Computed values

DFT-PBEsol run on KNdW2O8 in C2/m, V_{W}^{×} defect (4-fold site), cell size N_atoms = 24 finished: total spin magnetic moment of the cell = 6 μ_B, max. atomic spin moment m_s = 2.908 μ_B
DFT-PBEsol run on (10-10) SrNiO3 surface in P63mc, film 4.6 angstroms in thickness finished: calculated E_g^dir = 1.316 eV
TASK run on CdSnSiO5 in C2/c, V_{Si}^{×} defect, cell size N_atoms = 48 finished: total spin magnetic moment of the cell = 2 μ_B, max. atomic spin moment m_s = 0.425 μ_B
DFT-PBEsol run on K2BaBiH in P2/m, Rb_{Ba} defect, site fraction 1/6 (remark: doubtful) finished: substitutional energy = 1.0 eV